crystal, case, method, remark, "log10 k_∞ (s⁻¹), upper bound, 200 °C", "log10 k_∞ (s⁻¹), upper bound, 300 °C", "log10 k_∞ (s⁻¹), upper bound, 400 °C"
gas-phase reaction CoCp(C4H6) → CoCp + butadiene, C4H6: butadiene, a collision-limit estimate on CCSD(T)//PBE0-D3(BJ), not checked against measurements; a large T1 diagnostic; the program warned about an electronic state, -13.7, -7.8, -3.6
gas-phase reaction Cu(dmap) → Cu + dmap, dmap: 1-dimethylamino-2-propoxo, a collision-limit estimate on CCSD(T)//PBE0-D3(BJ), not checked against measurements; the program warned about an electronic state, -20.9, -14.3, -9.6
the gas-phase reaction VMeCl3 → VCl3 + Me, -, a collision-limit estimate on CCSD(T)//PBE0-D3(BJ), not checked against measurements; the program warned about an electronic state, -2.2, 1.2, 3.7
gas-phase reaction WOCl4(NCMe) → WOCl4 + MeCN, NCMe: acetonitrile, a collision-limit estimate on CCSD(T)//PBE0-D3(BJ), not checked against measurements, 10.2, 11.5, 12.3
the gas-phase reaction TiMe(OMe)3 → Ti(OMe)3 + Me, -, a collision-limit estimate on CCSD(T)//PBE0-D3(BJ), not checked against measurements, -7.8, -3.2, 0.1
gas-phase reaction Ga(OAc)3 → Ga(OAc)2 + OAc, -, a collision-limit estimate on r²SCAN-D4//PBE0-D3(BJ), not checked against measurements, -24.7, -16.8, -11.2
gas-phase reaction Si(OMe)3(O2CH) → Si(OMe)3 + O2CH, -, a collision-limit estimate on CCSD(T)//PBE0-D3(BJ), not checked against measurements; a large T1 diagnostic; the program warned about an electronic state, -40.6, -30.1, -22.8
gas-phase reaction Ti(NEtMe)(OMe)3 → Ti(OMe)3 + NEtMe, -, a collision-limit estimate on r²SCAN-D4//PBE0-D3(BJ), not checked against measurements, -11.9, -6.2, -2.3
gas-phase reaction Co(MeCp)2 → Co(MeCp) + MeCp, -, a collision-limit estimate on CCSD(T)//PBE0-D3(BJ), not checked against measurements; a ground state's spin is unsure; a large T1 diagnostic; the program warned about an electronic state, -25.7, -17.6, -11.9
the gas-phase reaction MoCl5(PH3) → MoCl5 + PH3, -, a collision-limit estimate on ωB97M-V//PBE0-D3(BJ), not checked against measurements, 11.1, 12.2, 13.0
gas-phase reaction MgCp(CF3) → MgCp + CF3, -, a collision-limit estimate on PBE0-D3(BJ), not checked against measurements, -11.3, -6.1, -2.5
gas-phase reaction LaCp2(OSiMe3) → LaCp2 + OSiMe3, -, a collision-limit estimate on r²SCAN-D4//PBE0-D3(BJ), not checked against measurements, -38.2, -28.1, -21.0
the gas-phase reaction Sr(Me-amd)2 → Sr(Me-amd) + Me-amd, "Me-amd: N,N'-dimethylacetamidinato", a collision-limit estimate on CCSD(T)//PBE0-D3(BJ), not checked against measurements; the program warned about an electronic state, -23.8, -16.0, -10.6
gas-phase reaction Hf(OMe)3(OSiMe3) → Hf(OMe)3 + OSiMe3, -, a collision-limit estimate on r²SCAN-D4//PBE0-D3(BJ), not checked against measurements, -39.7, -29.2, -21.7